DFT results

Calculations on the band of the O-H stretch of hydrogen-bonded OH bonded to two Hf (3 modes per cell) at the reacting site before the step N-H* + MoO2Cl2 → N-MoO2Cl* + HCl on aminated monoclinic HfO2(001), with 3.8 bridging NH2 and 3.8 bridging OH per nm² (1.1 nm² cell) with r2SCAN+rVV10 (remark: such values missed their lab check in r2SCAN+rVV10) yield a harmonic wavenumber of the band's lowest mode of 3069 cm-1 and a harmonic wavenumber of the band's highest mode of 3082 cm-1. Calculations on the band of the antisymmetric deformation of CH3 bonded to C (2 modes per cell) at the reacting site after the step Si-H* + Ru(EtCp)(dmpd) → Si-Ru(EtCp)* + Hdmpd (dmpd = 2,4-dimethylpentadienyl) on H-passivated Si(100)-2×1 surface made up of H–Si–Si–H dimers (1.2 nm² cell) with r2SCAN+rVV10 (remark: the product may have lower forms) yield a harmonic wavenumber of the band's lowest mode of 1477 cm-1 and a harmonic wavenumber of the band's highest mode of 1487 cm-1. With r2SCAN+rVV10, we obtain for the band of the torsion of OH bonded to Si (mixed with the motion of the slab's own bonds; 2 modes per cell) at the reacting site before the step O-H* + MoO2Cl2 → O-MoO2Cl* + HCl on 4H-SiC(0001) with 1 ML of OH atop the surface Si atoms (1.0 nm² cell) (remark: an idealized termination; less sure, as it couples to atoms that were held) a harmonic wavenumber of the band's lowest mode of 610 cm-1 and a harmonic wavenumber of the band's highest mode of 618 cm-1. Calculations on the band of the symmetric N-C stretch of CH3 bonded to N (5 modes per cell) at the reacting site after the step Ta(NMe2)5 → Ta(NMe2)4* + NMe2* on pristine Ru(0001) (1.0 nm² cell) with r2SCAN+rVV10 (remark: such values missed their lab check in r2SCAN+rVV10; the product may have lower forms) yield a harmonic wavenumber of the band's lowest mode of 927 cm-1 and a harmonic wavenumber of the band's highest mode of 970 cm-1. With r2SCAN+rVV10, we obtain for the band of the Si-O stretch of OH bonded to Si (mixed with the bend of OH bonded to Si; motion of the slab's own bonds; 5 modes per cell) at the reacting site before the step O-H* + RuCp2 → O-Ru(C5H5)* + CpH on (101)-oriented alpha-cristobalite SiO2 with 4.9 Q3 Si-OH surface sites per nm² (1.6 nm² cell) (remark: such values missed their lab check in r2SCAN+rVV10) a harmonic wavenumber of the band's lowest mode of 891 cm-1 and a harmonic wavenumber of the band's highest mode of 957 cm-1. With r2SCAN+rVV10, we obtain for the band of the scissor of BH2 bonded to B and N (2 modes per cell) at the reacting site after the step N-H* + B2H6 → N-B2H5* + H2 on β-Si3N4(0001) surface terminated with 6.0 NH2 and 6.0 NH per nm² (1.5 nm² cell) (remark: such values missed their lab check in r2SCAN+rVV10; the product may have lower forms) a harmonic wavenumber of the band's lowest mode of 1188 cm-1, a harmonic wavenumber of the band's highest mode of 1199 cm-1, a harmonic wavenumber (as seen by a field normal to the surface) of 1199 cm-1 and a harmonic wavenumber (as seen by a field parallel to the surface) of 1188 cm-1. Calculations on the band of the antisymmetric N-C stretch of CH3 bonded to N (mixed with the rock of CH3 bonded to N; the higher in wavenumber of 2 such; 3 modes per cell) at the reacting site after the step Hf(NMe2)4 → Hf(NMe2)3* + NMe2* on pristine Ir(111) (1.0 nm² cell) with r2SCAN+rVV10 (remark: such values missed their lab check in r2SCAN+rVV10; the product may have lower forms) yield a harmonic wavenumber of the band's lowest mode of 1133 cm-1 and a harmonic wavenumber of the band's highest mode of 1168 cm-1. With r2SCAN+rVV10, we obtain for the band of the rock of CH3 bonded to C (mixed with the twist of CH2 bonded to C and Zn; the lower in wavenumber of 2 such; 2 modes per cell) at the reacting site before the step O-H* + O-ZnEt* → (O)2Zn* + C2H6 (earlier: ZnEt2 binds at O-H and loses Et as C2H6) on amorphous InGaZnO4 with 6.9 OH per nm² (1.2 nm² cell) (remark: such values missed their lab check in r2SCAN+rVV10; one small patch, and a learned potential made the glass) a harmonic wavenumber of the band's lowest mode of 944 cm-1 and a harmonic wavenumber of the band's highest mode of 963 cm-1. With r2SCAN+rVV10, we obtain for the band of the bend of OH bonded to two Al (the 3rd highest in wavenumber of 4 such; 4 modes per cell) at the reacting site after the step O-H* + MoCl5 → O-MoCl4* + HCl on hydroxylated alpha-Al2O3 (0001) carrying 15.3 × 10¹⁴ bridging OH/cm² (1.4 nm² cell) (remark: such values missed their lab check in r2SCAN+rVV10; the product may have lower forms) a harmonic wavenumber of the band's lowest mode of 874 cm-1 and a harmonic wavenumber of the band's highest mode of 892 cm-1.